Calculated properties

| crystal | symmetry | theory | formation energy per atom [eV per atom] | expt. |
|---|---|---|---|---|
| La2(SO4)3 | R-3c | DFT-r2SCAN | -2.3 | La2(SO4)3 (C2/c): formation enthalpy -3941.3 kJ/mol, or -2.4029 eV/atom (298 K) |
| Rb4MgCl6 | R-3c, #167 | r²SCAN+rVV10 | -2.3 | - |